DFT results

1. hydroxylated monoclinic HfO2(-111), with 2.3 terminal OH and 2.3 bridging OH per nm², band of the bend of OH bonded to Hf (one mode per cell) at the reacting site before the step O-H* + SiH3(NSi2H6) → O-SiH3* + disilazane, 1.3 nm² cell: r²SCAN+rVV10 (remark: such values missed their lab check in r2SCAN+rVV10) harmonic wavenumber 693 cm-1